## TaTe5 (Cmcm, orthorhombic), 2D sheet, layer number N = 1
HSE06+D3(BJ) results
remark: doubtful: it includes the strain energy of another functional's geometry
energy of formation: 0.0 eV/atom

## Mn2AgAuCu2Al2 (P-4m2)
DFT-r2SCAN results
net moment: 0.9 μB/atom

## FeCo8 (I4/mmm, tetragonal), (100) face, 11.1-Å-thick slab
DFT-HSE06 results
remark: doubtful: the run may have ended in a false, metastable or unconverged electronic or spin state
work function: 4.5 eV

## SrCaRu2O6 (Amm2)
DFT-PBEsol results
density of states within about 0.4 eV of the Fermi level: 0.667 states/eV per atom

## Sc4TiAl3 (P4/mmm, tetragonal), Hf_Sc, site fraction 1/16
DFT-HSE06 results
density of states within about 0.4 eV of the Fermi level: 0.347 states/eV per atom
spin polarisation near the Fermi level: -8.08 %
net spin moment of the cell: 14.29 μB
largest spin moment on one atom: 2.017 μB

## Ga7P4As3 (Imm2, orthorhombic), Pb_Ga (next to 3 As and 1 P), site fraction 1/14
DFT-r2SCAN results
lattice constant a: 3.942 Å
lattice constant b: 28.00 Å
lattice constant c: 5.569 Å
mean distance from the doped site to its 4 nearest neighbours: 2.724 Å
change in volume per atom: 3.174 %

## Cd2Zn3STe4 (R3m)
Stillinger-Weber (force field) results
volume: 28 Å³/atom

## Ba3ScTa2O9 (P-3m1, trigonal)
v2-sregTM results
density of states within about 0.4 eV of the Fermi level: 0.196 states/eV per atom

## ordered SrSnSe1.5S0.5 (Cm, monoclinic)
DFT-HSE06 results
theoretical band gap: 0.7 eV

## TaTe4 (P4/mcc, tetragonal), vanadium replacing Ta, site fraction 1/8
r2SCAN+D3(BJ) results
remark: doubtful: the moment doesn't fit the electron count, so bands are partly filled on this k-mesh
net spin moment of the cell: 1.651 μB
largest spin moment on one atom: 1.773 μB

## YAgSe2 (P-421m), (100) surface, 16.6 Å film
DFT-PBEsol results
surface energy: 0.6 J/m2

## NiAu, (001) surface slab, roughly 14 angstroms thick
DFT-PBEsol results
density of states within about 0.2 eV of the Fermi level: 1.092 states/eV per atom
spin polarisation near the Fermi level: -62.00 %
largest spin moment on one atom: 0.540 μB

## BaSrNiSbO6 (F-43m, cubic)
PET-OMAD-S (machine-learned potential) results
volume: 12 Å³/atom

## WSn3S5Se3 (Cm), neutral W interstitial, 24-atom cell, from the pure elements
r2SCAN-L results
remark: doubtful: it includes the strain energy of another functional's geometry
defect formation energy: -0.2 eV

## MgMnGe (P4/nmm, tetragonal), (100) face, 5.7-Å-thick slab
DFT (LDA) results
remark: doubtful: it includes the strain energy of another functional's geometry
surface energy: 1.5 J/m2

## PtOF2, Se_F (2-fold site) in a sheet, site fraction 1/16
DFT (LDA) results
remark: doubtful: it includes the strain energy of another functional's geometry
substitution energy: 2.2 eV